First-principles data

Within BEEF-vdW, Sr4PbSe5 in I4/m (remark: doubtful: it includes the strain energy of another functional's geometry) is found to have a formation energy per atom of -1.82 eV/atom.
Li<sub>3</sub>PSe<sub>4</sub> in Pmn2<sub>1</sub> was studied in DFT (r2SCAN), where its formation energy per atom equals -0.90 eV/atom.
Within DFT-PBEsol, In<sub>3</sub>Al<sub>2</sub>AsSb<sub>4</sub> in C2 is found to have a formation energy per atom of -0.13 eV/atom.
Within PET-MAD-S 1.6 (machine-learned potential), Pd<sub>5</sub>Ag<sub>2</sub> in C2/c is found to have a formation energy per atom of -0.01 eV/atom.
Within DFT-PBEsol, Ni2Cu3Al5 in Cm is found to have a formation energy per atom of -0.39 eV/atom.
Within r2SCAN+D3(BJ), Al2SnI2Br4 in P1 is found to have a formation energy per atom of -1.05 eV/atom.
SrAlSiH in P3m1 was studied in DFT (LDA) (remark: doubtful: it includes the strain energy of another functional's geometry), where its formation energy per atom equals -0.52 eV/atom.
Cs<sub>2</sub>AgNbS<sub>4</sub> in Fddd was studied in DFT-PBEsol, where its formation energy per atom equals -1.07 eV/atom.